Computed values

compound	symmetry	system	functional	remark	result
Y2Co3Ge	P63/mmc	(10-10) surface, 4.5 Å film	HSE	-	density of states N(E) averaged over approximately E_F ± 0.2 eV 0.367 states/eV per atom; highest spin moment of any atom 1.937 μ_B
Br₄Cl₂K₂Nb (0 0 1)	C2/m	11.8 Å film	DFT-LDA	-	density of states N(E) averaged over approximately E_F ± 0.2 eV 1.091 states/eV per atom
Pd2Bi	Cmc21	(010) surface, 18.2 Å film	HSE03	-	density of states N(E) averaged over approximately E_F ± 0.2 eV 0.344 states/eV per atom
MnS₂ (manganese disulphide)	P-3m1	free-standing 2D crystal, 1 layer	rVV10	-	density of states N(E) averaged over approximately E_F ± 0.2 eV 0.288 states/eV per atom; spin polarization near E_F -32.68 %; highest spin moment of any atom 2.844 μ_B; MAE (positive for easy axis) -0.016 meV per atom; magnetocrystalline anisotropy constant times film thickness, K·t (positive for an easy axis) -0.080 mJ/m²; m_L (most magnetic element) 0.001 μ_B
LiTl	Pm-3m	-	mBEEF	-	density of states N(E) averaged over approximately E_F ± 0.2 eV 0.327 states/eV per atom; mean carrier speed at the Fermi energy 13.66 10⁵ m/s
Hf-Mo-Pd compound Hf₂MoPd	Fm-3m	-	r2SCAN+D3(BJ)+SOC	-	density of states N(E) averaged over approximately E_F ± 0.2 eV 0.369 states/eV per atom; mean carrier speed at the Fermi energy 4.315 10⁵ m/s
calcium palladium antimonide Ca₂Pd₆Sb	C2/m	(1 1 0) slab, 9.7 Å film	HSE	-	density of states N(E) averaged over approximately E_F ± 0.2 eV 0.370 states/eV per atom
sodium copper chromium telluride Na₂Cu₂CrTe₄	C2/m	(0 1 0) slab, 7.9 Å film	r2SCAN+rVV10	-	density of states N(E) averaged over approximately E_F ± 0.2 eV 0.202 states/eV per atom; spin polarization near E_F 93.30 %; highest spin moment of any atom 3.574 μ_B
Nb-W-Mo compound NbWMo	I4mm	-	r²SCAN	-	density of states N(E) averaged over approximately E_F ± 0.2 eV 0.395 states/eV per atom; mean carrier speed at the Fermi energy 8.164 10⁵ m/s
platinum nickel silicide PtNi₂Si₄	R-3m	(11-20) slab, 9.2 Å film	HSE	doubtful	density of states N(E) averaged over approximately E_F ± 0.2 eV 0.222 states/eV per atom
V3W	Cmcm	-	r²SCAN	-	density of states N(E) averaged over approximately E_F ± 0.2 eV 1.272 states/eV per atom
V-Rh compound V₄Rh₅	-	(100)-oriented film, about 8 Å thick ({110} on the underlying cubic axes), with Ir for the outermost Rh	HSE	-	density of states N(E) averaged over approximately E_F ± 0.2 eV 0.693 states/eV per atom